{"compound": "orthorhombic Ta2Nb2AsP3", "space_group": "Pmm2", "system": "uniaxial [100] strain of +1.2%", "method": "DFT-r2SCAN", "a-axis lattice constant [Å]": 3.390, "length of lattice vector b [Å]": 3.353, "c [Å]": 11.48, "crystal density [g/cc]": 9.105, "avg. NN distance r_NN [Å]": 2.546, "minimum first-shell coordination distance d_min of Ta [Å]": 2.540}
{"compound": "trigonal SbNbS4", "space_group": "P3m1", "system": "with the lattice vectors of SbVS4", "method": "DFT (LDA)", "density of states N(E) averaged over approximately E_F ± 0.2 eV [states/eV per atom]": 0.586}